DFT results

We ran vdW-DF3-opt2 on a nanosheet of InSiTeS2 and found that its EA is 4.54 eV. We ran HSE06 on Pb incorporated on the Sn sublattice in Ti6PtSn2 (P-62m, No. 189) (substitution level 1/6) and found that its D(E) averaged from about 0.4 eV below to about 0.4 eV above EF is 0.678 states/eV per atom.